DFT results

| crystal | space group | theory | electron band mass [m_0] |
|---|---|---|---|
| Na₂GeAs₂ | Ibam, #72 | r2SCAN+rVV10 | 0.62 |
| Bi2FeTiO6 | P21/c | r2SCAN+U | 0.99 |
| BeTlCsBr₄ | P2₁/m, #11 | r2SCAN+rVV10 | 0.61 |
| KLiHfF6 | P-31c | r²SCAN | 0.73 |
| CoCaSi₄O₁₀ | Ccce, #68 | r2SCAN+U | 2.80 |
| Be₂BaSi₂O₇ | Pnma, #62 | r²SCAN | 0.46 |
| InSrP | P3m1, #156 | r2SCAN+rVV10 | 0.42 |
| AgCd₂P₂O₈ | P1̄, #2 | r²SCAN | 15.00 |
| C₁₄H₁₆NiO₂P₂Se₄ | P1̄, #2 | r2SCAN+rVV10 | 3.30 |
| KHSeO₃ (potassium biselenite) | P1̄, #2 | r²SCAN | 1.60 |
| Ni₂FeCa₄C₅ | C2/m, #12 | r²SCAN | 1.10 |
| Hf₂Ba₃Se₇ | Cmmm, #65 | r2SCAN+rVV10 | 0.26 |
| DyPoBr | Pmmn | r2SCAN+rVV10 | 0.75 |
| C₁₃H₁₀N₄O | P1̄, #2 | r2SCAN+rVV10 | 2.40 |
| RbCaN₃H₆ | C2/c, #15 | r²SCAN | 0.48 |
| AgK₂ClF₆ | P1̄, #2 | r²SCAN | 4.60 |
| Ag₂SrSiF₈ | P2/m, #10 | r²SCAN | 0.61 |
| Na₃Ti₂O₁₀P₂F | Fmm2, #42 | r²SCAN | 4.00 |
| Ni₃Li₂F₈ | C2/m, #12 | r2SCAN+U | 9.50 |
| In₂MnCdCl₆ | R3̄, #148 | r2SCAN+U+rVV10 | 0.54 |
| Cu₂Pb₂Cl₇ | C2/m, #12 | r2SCAN+rVV10 | 1.50 |
| BeHg₃Te₄ | I4̄2m, #121 | r2SCAN+rVV10 | 0.05 |
| VHO | F4̄3m, #216 | r²SCAN | 1.90 |
| Ag3SI | R3 | r²SCAN | 0.20 |